DFT results

Q: What does PBE give for orthorhombic YTaGa2As2 (space group F222)?
A: The volume is 18.7 Å³ per atom.

Task: estimate the PBE result for the (010) surface of FeB4 (space group Pnnm) (10.5 Å film) (remark: doubtful: it includes the strain energy of another functional's geometry).
Answer: surface energy 3.44 J/m²